Calculated properties

formula & space group & case & functional & remark & net magnetic moment of the simulation cell (spin only) [μ_B] & maximum local spin moment [μ_B] \\
\hline
WMoS3Se & P3m1, No. 156 & As atom occupying a Se lattice site, 1 in 4 & r²SCAN & doubtful: the moment doesn't fit the electron count, so bands are partly filled on this k-mesh & 0.611 & 0.103 \\
InGa4AlSb6 (indium gallium aluminum antimonide) & P3m1, No. 156 & Hg atom occupying a Ga lattice site (site 2 of 4), 1 in 12 & PBE & doubtful & 0.260 & 0.010 \\
Si3Ge3N8 & Pm, No. 6 & Bi atom occupying a Ge lattice site (site 1 of 3), 1 in 6 & PBEsol & doubtful & 0.499 & 0.093 \\
beta-cristobalite SiO2 & I-42d, No. 122 & H atom occupying an O lattice site, 1 in 16 & PBEsol & - & 1.001 & 0.189 \\
wurtzite CdS & P63mc & Ag substituting for Cd, 1 in 18 & PBE & doubtful & 0.279 & 0.046 \\
InGaN2 (indium gallium nitride) & P-4m2, No. 115 & neutral Ga vacancy defect, under -0.5% of biaxial strain in the (001) plane (on the ordered crystal's own axes), 32-atom cell & r²SCAN & - & 3 & 0.493 \\
Ge5SiN8 & I-4, No. 82 & Ga atom occupying a Ge lattice site (site 1 of 2), 1 in 10 & PBE & - & 1 & 0.103 \\
rhombohedral Al4C3 & R-3m, No. 166 & P atom occupying a C lattice site (5-fold site), 1 in 12 & PBEsol & doubtful & 0.000 & 0.000 \\